{"compound": "L12 Co3Nb", "system": "biaxially strained by -3% in the (001) plane, cell otherwise fixed", "method": "DFT-PBE", "lowest Γ-point phonon frequency excluding acoustic modes (imaginary reported as negative) [cm^-1]": 194.4}
{"compound": "tetragonal AsLi3O4", "space_group": "I4/mmm, #139", "method": "DFT-PBEsol", "lowest Γ-point phonon frequency excluding acoustic modes (imaginary reported as negative) [cm^-1]": -208.8}
{"compound": "Ta5VC2N4", "space_group": "Cm", "method": "PET-OMat-S (machine-learned potential)", "lowest Γ-point phonon frequency excluding acoustic modes (imaginary reported as negative) [cm^-1]": 130.3}
{"compound": "InGa2AlSe6", "space_group": "Cm", "method": "SevenNet-0 (machine-learned potential)", "remark": "doubtful: it relaxed to a cell whose proportions differ from the given one's by over 8%", "lowest Γ-point phonon frequency excluding acoustic modes (imaginary reported as negative) [cm^-1]": 31.87}
{"compound": "trigonal HfN3NbZr", "space_group": "P3m1, #156", "method": "PET-OMat-S (machine-learned potential)", "lowest Γ-point phonon frequency excluding acoustic modes (imaginary reported as negative) [cm^-1]": 114.0}
{"compound": "rhombohedral Bi4SeTe2", "space_group": "R-3m, #166", "method": "PBE+D3(BJ)", "lowest Γ-point phonon frequency excluding acoustic modes (imaginary reported as negative) [cm^-1]": 30.42}
{"compound": "FeSi-type OsSi", "space_group": "P213", "method": "PET-MAD-S 1.6 (machine-learned potential)", "lowest Γ-point phonon frequency excluding acoustic modes (imaginary reported as negative) [cm^-1]": 106.6}
{"compound": "cubic Ca2KO6Os", "space_group": "Fm-3m, #225", "method": "MACE-MPA-0 (machine-learned potential)", "lowest Γ-point phonon frequency excluding acoustic modes (imaginary reported as negative) [cm^-1]": -254.1}
{"compound": "orthorhombic ordered Ge0.5Sn0.5O2", "space_group": "Cmmm, #65", "system": "+3% uniaxial deformation along [010], cell otherwise fixed", "method": "DFT-PBEsol", "lowest Γ-point phonon frequency excluding acoustic modes (imaginary reported as negative) [cm^-1]": 122.9}
{"compound": "orthorhombic CaF4Mg", "space_group": "Cmmm, #65", "method": "SevenNet-l3i5 (machine-learned potential)", "lowest Γ-point phonon frequency excluding acoustic modes (imaginary reported as negative) [cm^-1]": 63.29}
{"compound": "orthorhombic ordered WSi0.5Ge0.5", "space_group": "Pmmm, #47", "method": "PET-OMat-S (machine-learned potential)", "lowest Γ-point phonon frequency excluding acoustic modes (imaginary reported as negative) [cm^-1]": -130.4}
{"compound": "GaSe", "system": "atomically thin sheet, biaxial in-plane strain ε = +1%", "method": "DFT-PBEsol", "lowest Γ-point phonon frequency excluding acoustic modes (imaginary reported as negative) [cm^-1]": 53.35}
{"compound": "tetragonal MoNb2O6", "space_group": "P4_2/mnm, #136", "method": "PET-OMat-S (machine-learned potential)", "remark": "doubtful: it relaxed to a cell whose proportions differ from the given one's by over 8%", "lowest Γ-point phonon frequency excluding acoustic modes (imaginary reported as negative) [cm^-1]": 68.30}
{"compound": "HfSTe", "system": "atomically thin sheet, biaxial in-plane strain ε = -0.5%", "method": "DFT-PBEsol", "lowest Γ-point phonon frequency excluding acoustic modes (imaginary reported as negative) [cm^-1]": 89.95}
{"compound": "monoclinic ordered InP0.25As0.5Sb0.25", "space_group": "Cm, #8", "method": "PET-OMAD-S (machine-learned potential)", "lowest Γ-point phonon frequency excluding acoustic modes (imaginary reported as negative) [cm^-1]": 36.98}
{"compound": "tetragonal CdCoO4Pb2", "space_group": "P4/mmm, #123", "method": "MACE-MPA-0 (machine-learned potential)", "lowest Γ-point phonon frequency excluding acoustic modes (imaginary reported as negative) [cm^-1]": -100.2}
{"compound": "Si2GeSn", "space_group": "Pmm2", "system": "+1% biaxial strain in the (001) plane", "method": "GFN1-xTB (tight binding)", "lowest Γ-point phonon frequency excluding acoustic modes (imaginary reported as negative) [cm^-1]": 59.75}
{"compound": "rhombohedral AlGaO3", "space_group": "R-3, #148", "system": "biaxial ε∥ = -1.6%, (0001) plane", "method": "DFT-PBE", "lowest Γ-point phonon frequency excluding acoustic modes (imaginary reported as negative) [cm^-1]": 171.8}
{"compound": "hexagonal CoCuGe2Mn2", "space_group": "P-6m2, #187", "method": "MACE-MPA-0 (machine-learned potential)", "lowest Γ-point phonon frequency excluding acoustic modes (imaginary reported as negative) [cm^-1]": 33.15}
{"compound": "rhombohedral AlIn4N2Sb3", "space_group": "R3m, #160", "method": "PET-MAD-S 1.6 (machine-learned potential)", "lowest Γ-point phonon frequency excluding acoustic modes (imaginary reported as negative) [cm^-1]": 27.98}
{"compound": "cubic NiSb3", "space_group": "Im-3, #204", "method": "DFT-PBE", "lowest Γ-point phonon frequency excluding acoustic modes (imaginary reported as negative) [cm^-1]": 62.47}
{"compound": "tetragonal perovskite O3PbTi", "system": "-2.25% uniaxial deformation along [001], cell otherwise fixed", "observed": "unstrained O3PbTi (P4mm): electronic permittivity = 6.25; unstrained O3PbTi (tetragonal, P4mm): refractive index = 2.75 (at 589 nm)", "method": "DFT-PBE", "lowest Γ-point phonon frequency excluding acoustic modes (imaginary reported as negative) [cm^-1]": 96.92, "average high-frequency dielectric constant": 6.312, "direction-averaged n(0)": 2.512, "double refraction (ne − no)": -0.078}
{"compound": "tetragonal ordered Sn0.2Si0.3Ge0.5", "space_group": "I-4m2, #119", "method": "DFT-PBEsol", "lowest Γ-point phonon frequency excluding acoustic modes (imaginary reported as negative) [cm^-1]": 40.32}
{"compound": "rhombohedral perovskite KNbO3", "observed": "KNbO3 (Amm2): electronic permittivity = 4.69, refractive index = 2.3, size of the birefringence = 0.1478 (single crystal)", "method": "DFT-PBE", "lowest Γ-point phonon frequency excluding acoustic modes (imaginary reported as negative) [cm^-1]": 173.8, "average high-frequency dielectric constant": 5.121, "direction-averaged n(0)": 2.263, "double refraction (ne − no)": -0.124}